DFT-r2SCAN gives chalcopyrite magnesium germanium phosphide a shear modulus of 35 GPa and a Young's modulus of 91 GPa.
RPBE predicts that the (001) surface plane of monoclinic nickel copper boride (Ni2CuB) (space group C2/m) has an adsorption energy of H by RPBE of -0.48 eV.
HSE06, as a correction to r²SCAN gives the (010) surface plane of orthorhombic barium chlorate (space group Fdd2) an electron affinity by HSE06 of 1.02 eV and an ionisation energy by HSE06 at the most stable face of 8.29 eV.
r²SCAN, against HSE06's band edges predicts that an interstitial fluorine atom in cubic strontium titanate has a defect's donor level, below the conduction-band bottom of 1.42 eV, a defect's acceptor level, above the valence-band top of 1.92 eV and a defect's deepest level, from the nearer band edge of 1.42 eV.
r²SCAN+rVV10 gives monoclinic Ag2Ga2Te3Se (space group C2) a volume of 28.6 Å³ per atom.
r²SCAN+U predicts that TbFeO3 (space group Pnma) (remark: 4f levels left out) has a calculated least direct gap of 2.68 eV.
DFT-r2SCAN predicts that a neutral vacancy on the silver sublattice in orthorhombic silver(III) oxide (space group Fdd2) has a change of the net moment by a vacancy of 1 μB.
DFT-r2SCAN predicts that the (10-11) surface plane of trigonal YGaTeO6 (space group P-31c) (remark: may be polar) has a surface energy of 1.44 J/m².
DFT-r2SCAN predicts that rhombohedral lutetium bismuth oxide (LuBiO3) (space group R3c) has a net magnetic moment of 0.00 μB per atom.
Measurements on Bi2Te2Se (R-3m) find a density of 8.08 g/cm³ (kawazulite, calculated from X-ray cell). r²SCAN+rVV10 predicts that tetradymite-type Bi2Te2Se has a density of 7.56 g/cm³, an energy above competing phases of -12 meV/atom and a cohesive energy of 2.91 eV/atom.
optB86b-vdW predicts that monoclinic SnSi2As3 (space group C2/m) has a volume of 24.6 Å³ per atom.
r²SCAN+rVV10 gives orthorhombic hafnium zirconium nitride (Hf6Zr3N) (space group Cmc2_1) a volume of 20.6 Å³ per atom.
DFT-r2SCAN gives monoclinic cesium zirconium telluride (Cs4ZrTe4) (space group C2/c) a shear modulus of 4 GPa and a Young's modulus of 11 GPa.
DFT-r2SCAN gives rhombohedral intermetallic Y4Pt3 (space group R-3) a bulk modulus of 92 GPa.
DFT-r2SCAN predicts that the (100) surface plane of monoclinic Tl2SnSeS2 (space group C2/m) has a surface energy of 0.07 J/m².
DFT-r2SCAN predicts that Ca6MnN5 (space group P63/mcm) has a net magnetic moment of 0.00 μB per atom.
r²SCAN+U predicts that NiMnV4O12 (space group P-1) has a density of 4.23 g/cm³ and an energy above competing phases of 5 meV/atom.
DFT-r2SCAN gives Nd2ThSi4 (space group Immm) a shear modulus of 57 GPa and a Young's modulus of 143 GPa.
r²SCAN+rVV10 predicts that monoclinic gallium sulfide (Ga2S5) (space group C2/m) has a shear modulus of 17 GPa and a Young's modulus of 41 GPa.
DFT-HSE06 gives trigonal chromium niobium iodide (CrNbI6) (space group P-31m) a calculated band gap of 0.89 eV.
DFT-r2SCAN predicts that tetragonal intermetallic Gd2Ni2Zn (space group P4/mbm) has a largest atomic moment of 7.07 μB, a magnetisation of 0.00 T, a size of the spin polarisation at Fermi level of 0.00 % and a lead of parallel spins over the best other order of -12 meV per magnetic atom.
optB86b-vdW gives TiNF (space group Pmmn) a net magnetic moment of 0.00 μB per atom.
r²SCAN's harmonic phonons, and in part a learned potential's expansion of a structure that it relaxed and DFT didn't predicts that monoclinic SbO(PO4) (space group C2/c) has a zero-point shift of the gap, with r2SCAN's phonons of -678 meV, a shift of the gap at 300 K from the static crystal's, with r2SCAN's phonons of -842 meV and a change of the gap with temperature near 300 K, with r2SCAN's phonons of -1.010 meV/K.
DFT-r2SCAN gives the (111) surface plane of monoclinic sodium zinc sulfide (Na2Zn2S3) (space group P2_1/c) (remark: perhaps lowered by a distortion) a surface energy of 0.35 J/m².
r²SCAN+D4 predicts that orthorhombic terbium boride (TbB) (space group Cmcm) has a volume of 18.3 Å³ per atom.
RPA on RPBE's orbitals, for r²SCAN's lowest face predicts that β-zirconium monosilicide (space group Cmcm) has a surface energy by the RPA of 1.85 J/m².
DFT-r2SCAN predicts that a neutral vacancy on the tantalum sublattice in cubic intermetallic TiTaRu2 (space group Fm-3m) has a change of the net moment by a vacancy of 0.00 μB.
DFT-r2SCAN predicts that the (310) surface plane of tetragonal intermetallic Ta2Cu (space group I4/mcm) has a surface energy of 2.76 J/m².
the study of a defect (r²SCAN, along one configuration coordinate) gives Fe on Ni's site in Mg2Ni3O8 (space group C2/m) a width of the defect's emission band at half its height, at 300 K of 0.27 eV and a defect's Huang-Rhys factor of 2.7.
r²SCAN+rVV10 predicts that rhombohedral samarium bismuth oxide (Sm3BiO6) (space group R-3) has a formation energy of -3.12 eV per atom.
DFT-HSE06 predicts that trigonal cadmium tin telluride (CdSn2Te3) (space group P-3m1) has a calculated band gap of 0.00 eV.
r²SCAN+rVV10 gives the (101) surface plane of monoclinic La2C2Te (space group C2/c) a work function of 2.82 eV.